A neutral germanium-site vacancy in Zr3GeN2 in P63/mmc (cell size N_atoms = 36) was studied in HISS, where its DOS within ~0.4 eV of EF equals 0.298 states/eV per atom.